- chromium oxyhydroxide (CrO(OH)) [R3m, #160]: r2SCAN+U+rVV10 and HSE06 (remark: signs depend on the cell's orientation) piezoelectric constant e15 0.13 C/m², piezoelectric constant e22 -0.04 C/m², piezoelectric constant e31 1.25 C/m², piezoelectric constant e33 4.08 C/m²
- RbLiMoO4 [Cc]: DFT (r2SCAN) (remark: signs depend on the cell's orientation) piezoelectric constant e11 -0.32 C/m², piezoelectric constant e12 0.14 C/m², piezoelectric constant e13 0.05 C/m², piezoelectric constant e15 -0.06 C/m², piezoelectric constant e24 -0.20 C/m², piezoelectric constant e26 0.10 C/m²
- LaCa2SbO6 [Pc, #7]: DFT (r2SCAN) (remark: signs depend on the cell's orientation) piezoelectric constant e31 -0.21 C/m², piezoelectric constant e32 0.22 C/m², piezoelectric constant e33 0.05 C/m², piezoelectric constant e35 0.25 C/m²
- Al4InCuS8 [R3m, #160]: DFT (r2SCAN) (remark: signs depend on the cell's orientation) piezoelectric constant e15 -0.04 C/m², piezoelectric constant e22 0.06 C/m², piezoelectric constant e31 0.01 C/m², piezoelectric constant e33 0.11 C/m²
- gamma-copper(I) chloride: DFT (r2SCAN) (remark: signs depend on the cell's orientation) piezoelectric constant e14 0.47 C/m²
- Li2SeO4·H2O [P21]: DFT (r2SCAN) (remark: signs depend on the cell's orientation) piezoelectric constant e14 -0.08 C/m², piezoelectric constant e16 0.01 C/m², piezoelectric constant e21 -0.23 C/m², piezoelectric constant e22 -0.76 C/m², piezoelectric constant e23 -0.13 C/m², piezoelectric constant e25 -0.03 C/m²
- CrSO4·3H2O [Cc, #9]: r2SCAN+U and HSE06 (remark: signs depend on the cell's orientation) piezoelectric constant e31 -0.01 C/m², piezoelectric constant e32 0.00 C/m², piezoelectric constant e33 -0.59 C/m², piezoelectric constant e35 -0.09 C/m²
- ZnInGaTeSe3 [P1]: r2SCAN+rVV10 and r2SCAN (remark: signs depend on the cell's orientation) piezoelectric constant e21 0.03 C/m², piezoelectric constant e22 0.03 C/m², piezoelectric constant e23 0.02 C/m², piezoelectric constant e24 -0.08 C/m², piezoelectric constant e25 -0.13 C/m², piezoelectric constant e26 0.02 C/m²
- CsLiN2H4 [P6222, #180]: DFT (r2SCAN) (remark: signs depend on the cell's orientation) piezoelectric constant e14 -0.34 C/m²
- sulvanite (VCu3S4): DFT (r2SCAN) (remark: signs depend on the cell's orientation) piezoelectric constant e14 -0.10 C/m²
- NaCa4B3O9 [Ama2, #40]: DFT (r2SCAN) (remark: signs depend on the cell's orientation) piezoelectric constant e15 -1.20 C/m², piezoelectric constant e24 -0.38 C/m², piezoelectric constant e31 -0.34 C/m², piezoelectric constant e32 0.35 C/m², piezoelectric constant e33 0.65 C/m²
- GaZn2CuTe4 [I-42m, #121]: r2SCAN+rVV10 and r2SCAN (remark: signs depend on the cell's orientation) piezoelectric constant e14 -0.07 C/m², piezoelectric constant e36 -0.07 C/m²
- ZnCu2GeTeS3 [Cm, #8]: DFT (r2SCAN) (remark: signs depend on the cell's orientation) piezoelectric constant e11 0.04 C/m², piezoelectric constant e12 -0.01 C/m², piezoelectric constant e13 -0.04 C/m², piezoelectric constant e15 0.04 C/m², piezoelectric constant e24 0.04 C/m², piezoelectric constant e26 0.00 C/m²
- potassium yttrium polyphosphate (KYP4O12) [P21, #4]: DFT (r2SCAN) (remark: signs depend on the cell's orientation) piezoelectric constant e34 -0.10 C/m², piezoelectric constant e36 -0.07 C/m²
- AlGaMgO4 [P4122, #91]: DFT (r2SCAN) (remark: signs depend on the cell's orientation) piezoelectric constant e14 -0.01 C/m²
- cubic cesium perchlorate: DFT (r2SCAN) (remark: signs depend on the cell's orientation) piezoelectric constant e14 0.03 C/m²
- MnCoP2O7 [P1, #1]: r2SCAN+U and HSE06 (remark: signs depend on the cell's orientation) piezoelectric constant e31 0.00 C/m², piezoelectric constant e32 0.47 C/m², piezoelectric constant e33 -0.49 C/m², piezoelectric constant e34 0.08 C/m², piezoelectric constant e35 0.08 C/m², piezoelectric constant e36 0.13 C/m²
- hilgardite-1A (Ca2B5O9Cl·H2O) [P1]: DFT (r2SCAN) (remark: signs depend on the cell's orientation) piezoelectric constant e21 -0.22 C/m², piezoelectric constant e22 0.07 C/m², piezoelectric constant e23 -0.10 C/m², piezoelectric constant e24 -0.01 C/m², piezoelectric constant e25 0.03 C/m², piezoelectric constant e26 -0.04 C/m²
- MoCa3N4 [Pmn21, #31]: DFT (r2SCAN) (remark: signs depend on the cell's orientation) piezoelectric constant e15 0.24 C/m², piezoelectric constant e24 0.22 C/m², piezoelectric constant e31 0.47 C/m², piezoelectric constant e32 0.45 C/m², piezoelectric constant e33 -1.54 C/m²
- SnMg2GeN4 [Pmn21, #31]: DFT (r2SCAN) (remark: signs depend on the cell's orientation) piezoelectric constant e15 0.42 C/m², piezoelectric constant e24 0.34 C/m², piezoelectric constant e31 0.50 C/m², piezoelectric constant e32 0.64 C/m², piezoelectric constant e33 -1.28 C/m²
- aluminum monoxycarbide (Al2CO) [Pna21, #33]: DFT (r2SCAN) (remark: signs depend on the cell's orientation) piezoelectric constant e15 -0.07 C/m², piezoelectric constant e24 -0.27 C/m², piezoelectric constant e31 -0.28 C/m², piezoelectric constant e32 -0.43 C/m², piezoelectric constant e33 1.46 C/m²
- low-cristobalite gallium phosphate: DFT (r2SCAN) (remark: signs depend on the cell's orientation) piezoelectric constant e14 -0.30 C/m², piezoelectric constant e25 -0.33 C/m², piezoelectric constant e36 -0.07 C/m²
- α-mercury sulfide: r2SCAN+rVV10 and r2SCAN (remark: signs depend on the cell's orientation) piezoelectric constant e11 0.28 C/m², piezoelectric constant e14 -0.20 C/m²
- half-Heusler BiRhTi: DFT (r2SCAN) (remark: signs depend on the cell's orientation) piezoelectric constant e14 -1.22 C/m²